scandium tellurate (P321)
functional: r2SCAN+rVV10
net magnetization: 0.00 μ_B/atom